First-principles data

We ran DFT-r2SCAN on LaV2OF5 (Fdd2, #43) and found that its maximum on-site magnetic moment is 2.16 μ_B, its saturation magnetization is 0.00 T and its energetic preference for ferromagnetism over the lowest-lying alternative ordering is -72 meV per magnetic atom.
We ran a learned potential, which relaxed it where DFT didn't on BaMnO2 (Pna21, #33) and found that its V (MLIP-relaxed) is 18.07 Å³ per atom, its formation energy ΔEf predicted by a machine-learned interatomic potential (MLIP) for its own relaxed structure is -2.413 eV/atom and its MLIP E_hull (MLIP-relaxed structure) is 84 meV atom⁻¹.
We ran DFT-r2SCAN on Li2ZrF6 (C2/c) and found that its electronic dielectric permittivity εel (r2SCAN meta-GGA) is 2.42.
We ran DFT-r2SCAN on CsPbBi (Imm2, #44) and found that its V/N is 44.4 Å³ per atom.
We ran r2SCAN+rVV10 on GdZnAlTe4 (Pnma) and found that its crystal density is 5.52 g/cm^3, its decomposition energy (negative if stable) is 120 meV atom⁻¹ and its cohesive energy Ec is 3.64 eV/atom.
When Na2Cu2ZrS4 (C2/m, #12) is calculated with DFT-r2SCAN, the V/N is 18.5 Å³ per atom.
When Rb3MnF7 (P4/mbm) is calculated with r2SCAN+U, the ΔHf is -2.93 eV/atom.
We ran DFT-HSE06 on FePSe (P21/c) and found that its calculated bandgap is 2.09 eV.
When LiLa3Mn2O9 (P-3c1, #165) is calculated with r2SCAN+U, the crystal density is 6.58 g/cm^3 and the decomposition energy (negative if stable) is -42 meV atom⁻¹.
We ran r2SCAN+rVV10 on Zr3Te4S (R-3m, #166) and found that its crystal density is 6.27 g/cm^3, its decomposition energy (negative if stable) is 33 meV atom⁻¹, its cohesive energy Ec is 5.12 eV/atom and its electronic density of states at the Fermi level N(EF) is 0.27 per eV per atom.
When CaFe3Ti4O12 (Im-3, #204) is calculated with DFT-r2SCAN, the net spin moment is 0.00 μB/atom.
We ran DFT-r2SCAN on cubic RbClO4 (F-43m) and found that its net spin moment is 0.00 μB/atom.
When tetragonal YC2 (I4/mmm) is calculated with DFT-PBE, the ΔHf is -0.21 eV/atom. In the lab, it shows a formation enthalpy of -26 kcal/mol (298.15 K).
We ran DFT-r2SCAN on Li2CaC (P6/mmm, #191) and found that its maximum on-site magnetic moment is 0.46 μ_B, its saturation magnetization is 0.00 T, its absolute value of the spin polarization at EF is 0.0 % and its energetic preference for ferromagnetism over the lowest-lying alternative ordering is -19.6 meV per magnetic atom.
When EuMgF4 (Cmc21, #36) is calculated with DFT-PBE, the V/N is 14.0 Å³ per atom.
When GeCl2 (Fdd2, #43) is calculated with rev-vdW-DF2, the crystal density is 2.93 g/cm^3 and the decomposition energy (negative if stable) is 28 meV atom⁻¹.
When Li4Ni3GaGe2 (R3m, #160) (compare: mixture) is calculated with LDA against the same mixture, the formation energy with respect to competing phases (LDA) is 17 meV atom⁻¹.
We ran r2SCAN+rVV10 on BiI3-type VBr3 and found that its crystal density is 4.42 g/cm^3, its decomposition energy (negative if stable) is -49 meV atom⁻¹ and its cohesive energy Ec is 3.51 eV/atom. As measured, VBr3 (R-3) has a density of 4.2 g/cm³ (BiI3 type, 298 K, pycnometer) and a cohesive energy of 3.36 eV per atom (heats of formation).
When Eu2Ni3Ir (P63/mmc, #194) is calculated with DFT-PBEsol, the energy to promote an f electron to empty band states (Hubbard-I limit) is 6.0 eV.
When NaAu2Al (P63/mmc, #194) is calculated with DFT-r2SCAN, the crystal density is 9.63 g/cm^3, the cohesive energy Ec is 3.22 eV/atom and the electronic density of states at the Fermi level N(EF) is 0.38 per eV per atom.
We ran DFT-r2SCAN on Ti2ZnN MAX phase and found that its crystal density is 5.59 g/cm^3, its decomposition energy (negative if stable) is 39 meV atom⁻¹, its cohesive energy Ec is 5.05 eV/atom and its electronic density of states at the Fermi level N(EF) is 0.47 per eV per atom.
When FeNi4P (C2/m, #12) is calculated with DFT-r2SCAN, the net spin moment is 0.77 μB/atom.
When RbMnF5 (P4/mmm) is calculated with DFT-HSE06, the band gap narrowing due to parallel spin alignment (HSE06) is 0.88 eV and the HSE06 band gap Eg for ferromagnetic ordering is 2.93 eV.
When CsCu3O4 (P4/mmm, #123) is calculated with DFT-r2SCAN, the bulk modulus B0 is 51 GPa.